Simulation summary

Within r2SCAN+rVV10, BaCdAs2O7 [P-1] is found to have a net magnetization of 0.00 μB per atom.

orthorhombic Sr₂Ni [Pnma, no. 62] was studied in r²SCAN (remark: the magnetic order is undecided), where its net magnetization equals 0.00 μB per atom.